1. c-In2O3, defect pair of O-site N and O-site F, charge +1, spin 1/2, about C1 symmetry, nucleus: In with 5 O at 2.09 to 2.21 Å and 1 N at 2.54 Å, 2.54 Å from the atom with the most spin: PBEsol on HSE06 geometries (remark: the isotropic part lacks core polarization) isotropic hyperfine coupling constant a_iso for ¹¹⁵In -158 MHz, axial component of the ¹¹⁵In hyperfine tensor, (A∥ − a_iso)/2 10.5 MHz
2. ZnGaInO4 (P2/m, no. 10), defect pair of a vacancy on the In sublattice and In-site Sn, Ga and Zn ordered in rows, charge -1, spin 1/2, on the In site with 6 O at a mean 2.19 Å and the In site with 6 O at a mean 2.19 Å, about C1 symmetry, nucleus: In with 6 O at 2.09 to 2.27 Å, 2.23 Å from the atom with the most spin: DD-PBE0 on HSE06 geometries (remark: the isotropic part lacks core polarization) isotropic hyperfine coupling constant a_iso for ¹¹⁵In -74.0 MHz, axial component of the ¹¹⁵In hyperfine tensor, (A∥ − a_iso)/2 -2.12 MHz